DFT results

r2SCAN+rVV10 gives hexagonal BeO(10-10) on orthorhombic BaSiO3(001) a work of separation of 1.53 J/m², a shortest distance across of 1.64 Å and an interface dipole of 1.92 eV.

r2SCAN+rVV10 gives rhombohedral BaTiF6(11-20) on trigonal HfS2(0001) a work of separation of 0.201 J/m², a shortest distance across of 2.90 Å and an interface dipole of 0.0638 eV.

r2SCAN+rVV10 predicts that Pnma NaMgF3(010) on I-4 ZnAl2Se4(100) has a work of separation of 0.177 J/m², a shortest distance across of 2.93 Å and an interface dipole of 0.157 eV.

r2SCAN+rVV10 gives I4/mcm Ni2B(101) on Fm-3m Au(111) a work of separation of 3.04 J/m², a shortest distance across of 2.19 Å and a contact potential of -0.317 eV.